Simulation summary

| Formula | Case | Method | Net spin on all the In atoms [electrons] | Net spin on all the N atoms [electrons] | Net spin on all the O atoms [electrons] |
|---|---|---|---|---|---|
| cubic indium oxide | N_O–N_O, +1 charge state, S = 1/2, symmetry close to C2 | HSE06 | 0.03 | 0.88 | 0.09 |